DFT results

PBE0-D3(BJ)//ωB97X-D3(BJ) gives the gas-phase DEA reaction ScOCl + e⁻ → ScO + Cl⁻ (remark: not checked against measurements) a 0 K thermochemical threshold energy of 1.19 eV.